Calculated properties

formula; space group; method; remark; result
Nb2C (niobium carbide); Fd-3m; GGA-PBEsol; doubtful: the cell is unstable against strain in DFT; "elastic constant C11 179.4 GPa; elastic constant C12 243.5 GPa; elastic constant C44 70.30 GPa"
PbSbCl; P3m1; GGA-PBEsol; doubtful: the cell is unstable against strain in DFT; "elastic constant C11 25.98 GPa; elastic constant C12 47.95 GPa; elastic constant C13 24.21 GPa; elastic constant C33 30.19 GPa; elastic constant C44 -12.15 GPa"